Computed values

## zircon-type ZrSiO$_{4}$, Ce dopant on a Zr site, each chemical potential set to the energy per atom of the pure element
hybrid DFT (HSE06) results
remark: a hybrid suits this metal reservoir poorly; not checked against measurements
energy of defect formation with the Fermi level at the gap centre: 0.28 eV
q minimizing the formation energy E$_{f}$(q) at E$_{F}$ = E$_{g}$/2 above the VBM: 0.00 e
formation energy E$_{f}$ of the defect with charge 0 for a Fermi level at the top of the valence band: 0.28 eV
formation energy E$_{f}$ of the defect with charge -1 for a Fermi level at the top of the valence band: 3.90 eV